First-principles data

Within BEEF-vdW, Ag3Te2 (space group P-421m) is found to have a theoretical electronic band gap of 0.00 eV. monoclinic manganese copper tin sulfide (MnCuSn2S6) (space group Pm, no. 6) was studied in PBEsol+DMFT, where its theoretical electronic band gap equals 0.00 eV. trigonal Zn6Te5S (space group P31m, no. 157) was studied in DD-r2SCANH, where its theoretical electronic band gap equals 2.21 eV. Within HSE06, orthorhombic silver tin selenide (Ag2SnSe3) (space group Cmc2_1, no. 36) is found to have a theoretical electronic band gap of 0.77 eV. In the lab, Ag2SnSe3 (phase not stated) shows a band gap of 0.81 eV (293 K, photoelectric gap, photoconductivity). Within BEEF-vdW, trigonal AlBNP (space group P3m1, no. 156) is found to have a theoretical electronic band gap of 1.51 eV. triclinic K2AuI2Br3 (space group P1, no. 1) was studied in r²SCAN, where its theoretical electronic band gap equals 0.82 eV. hexagonal intermetallic Sc3Pd2In3 (space group P-62m, no. 189) was studied in PBEsol+DMFT, where its theoretical electronic band gap equals 0.00 eV. Within PBEsol, the (101) surface of Ti4CrGe3 (space group I4/mcm) (11.0 Å film) (remark: doubtful) is found to have a theoretical electronic band gap of 0.00 eV.